Q: What does rev-vdW-DF2 give for the neutral S vacancy (site 3 of 3) in Sn2S3Te (P3m1, trigonal) (24-atom cell)?
A: The density of states within about 0.4 eV of the Fermi level is 0.277 states/eV per atom.

Q: What does r2SCAN meta-GGA give for rock-salt nickelous oxide(0 0 1) (4.1 Å film) (remark: not the ground state)?
A: The ionization energy is 3.77 eV.
In the lab, NiO (Fm-3m) shows an ionisation energy of 5.4 eV.

Task: estimate the DFT (PBE) result for Al3PAs2(11-20) (P3m1, trigonal) (4.0 Å film).
Answer: surface energy 0.60 J/m2

Task: estimate the DFT (PBEsol) result for K2NaAu3Sb2 (R-3m, rhombohedral).
Answer: mean electron mass 0.28 m_e

Q: What does DFT (PBEsol) give for Sc2FeCoO6 (R3, rhombohedral)?
A: The shear modulus (Hill average) is 79.06 GPa, the Young's modulus (Hill average) is 210.2 GPa, the elastic constant C11 is 328.7 GPa, the elastic constant C12 is 186.9 GPa, the elastic constant C13 is 143.3 GPa and the elastic constant C33 is 267.6 GPa.

Task: estimate the DFT (PBE) result for a Se-for-O substitution (site 1 of 8) in MgZnO2 (Cm, monoclinic) (1 in 16).
Answer: lattice constant a 22.01 Å, lattice constant b 3.349 Å, lattice constant c 5.787 Å, mean distance from the doped site to its 4 nearest neighbours 2.398 Å and change in volume per atom 4.924 %

Q: What does HSE06@PBE give for In4Se3S (C2/m, monoclinic)?
A: The theoretical smallest direct gap is 1.179 eV.

Q: What does PET-OMAD-S (machine-learned potential) give for FeSi-type PtAl(0 0 1) (4.9 Å film)?
A: The surface energy is 1.55 J/m2.